Within DFT (r2SCAN), WCo (Pmma) is found to have an enthalpy of formation of 0.21 eV per atom. Within DFT (r2SCAN), PbTiS3 (Pm-3m) is found to have an enthalpy of formation of -0.96 eV per atom. Within DFT (r2SCAN), GeSi₃ (I4̄2d) is found to have a direction-averaged hole mass m_h (harmonic mean) of 0.192 m0. Zr₂TaVN₂ (P4mm) was studied in HLE17, where its N(E) within ~0.4 eV of E_F equals 0.522 states/eV per atom. CrRu₂Ga₂ (I4/mmm) was studied in hybrid DFT (HSE06), where its net magnetic moment μ equals 0.46 Bohr magnetons per atom. Co₄LiGaGe₂ (P4/nmm) (2/2 superlattice) was studied in DFT-PBEsol, where its theoretical VBM–CBM gap equals 0.00 eV. Within hybrid DFT (HSE06), Hf2CrCd (P4/mmm) is found to have an atomic volume of 19.1 Å³/atom. Ca₂Ni₃CuSiGe (P3m1) (1/1 superlattice) was studied in hybrid DFT (HSE06), where its theoretical VBM–CBM gap equals 0.00 eV.